DFT results

crystal & system & functional & remark & ⁶⁷Zn quadrupole coupling constant (C_Q) [MHz] \\
\hline
non-crystalline InGaZnO$_4$ & Zn atom (bonded to 4 O; 3.13 Å from the defect) at an O vacancy (charge +2; the missing O was bonded to 2 Ga and 1 Zn; nearest metals Ga at 1.6 Å, Zn at 1.9 Å, Zn at 2.5 Å, Ga at 2.8 Å and Zn at 3.1 Å) & HSE06 on r2SCAN geometries & such values missed their lab check; a learned potential made the glass; includes a lasting rearrangement of the glass & -9.5 \\